Simulation summary

| Compound | Space group | Functional | rms Fermi velocity [10⁵ m/s] | ω_p,a [eV] | ω_p,b [eV] | Plasma frequency along the c axis [eV] |
|---|---|---|---|---|---|---|
| Mn3Co3Ga2 | Pmmm | r²SCAN | 3.68 | 4.20 | 3.84 | 3.79 |
| ThCu2 | P6/mmm | r²SCAN | 5.29 | 5.22 | 5.22 | 3.95 |
| Y4IrCu3 | Pmm2 | r²SCAN | 3.93 | 3.71 | 4.07 | 2.09 |
| MnAl2 | P4/mmm | r²SCAN | 4.04 | 4.03 | 4.03 | 3.61 |
| Ho2Rh3Ga | R-3m | r²SCAN | 4.93 | 3.26 | 3.26 | 4.90 |